cubic NbFe [Pm-3m] by r²SCAN => wavelength (dip in reflectance) 590 nm, reflectance (dip in reflectance) 51 %
Ag3TeSe2 [P21/m] by r2SCAN+rVV10 => wavelength (dip in reflectance) 640 nm, reflectance (dip in reflectance) 28 %
NbSn [P213] by r²SCAN => wavelength (dip in reflectance) 480 nm, reflectance (dip in reflectance) 43 %
RuRh2Pt [P4/mmm] by r²SCAN => wavelength (dip in reflectance) 410 nm, reflectance (dip in reflectance) 74 %
hexagonal Y3Mg3Pd2Al [P-62m] by r²SCAN => wavelength (dip in reflectance) 430 nm, reflectance (dip in reflectance) 50 %
CuS2 [Pa-3] by r²SCAN => wavelength (dip in reflectance) 610 nm, reflectance (dip in reflectance) 4 %
tetragonal BaCa4Zn5 [P4/mmm] by r²SCAN => wavelength (dip in reflectance) 610 nm, reflectance (dip in reflectance) 54 %
Sr2AuAl3 [Fmmm] by r²SCAN => wavelength (dip in reflectance) 470 nm, reflectance (dip in reflectance) 25 %
cubic HfCo4In [F-43m] by r²SCAN => wavelength (dip in reflectance) 390 nm, reflectance (dip in reflectance) 50 %
tetragonal Mg2NiAg [P4/mmm] by r²SCAN => wavelength (dip in reflectance) 570 nm, reflectance (dip in reflectance) 55 %
Heusler Ni2MnIn by r²SCAN => wavelength (dip in reflectance) 440 nm, reflectance (dip in reflectance) 35 %
Ba2Sr [Immm] by r²SCAN => wavelength (dip in reflectance) 460 nm, reflectance (dip in reflectance) 46 %
cubic RhZn3 [Pm-3m] by r²SCAN => wavelength (dip in reflectance) 490 nm, reflectance (dip in reflectance) 29 %
cubic La4P3 [I-43d] by r2SCAN+rVV10 => wavelength (dip in reflectance) 510 nm, reflectance (dip in reflectance) 27 %
tetragonal CoNiZn2 [I4/mmm] by r²SCAN => wavelength (dip in reflectance) 420 nm, reflectance (dip in reflectance) 41 %
Y2MgCu2 [C2/c] by r²SCAN => wavelength (dip in reflectance) 390 nm, reflectance (dip in reflectance) 37 %